Task: estimate the r2SCAN+rVV10 result for RbHgPuTe$_3$ in P2$_1$/m, #11.
Answer: magnetization M 0.83 Bohr magnetons per atom